α-manganese sulfate
functional: vdW-DF3-opt2
remark: in its own antiferromagnetic order
net magnetization: 0.00 Bohr magnetons per atom

Cu3Au-type Cu3Pd
functional: r²SCAN
heat of formation: -0.10 eV/atom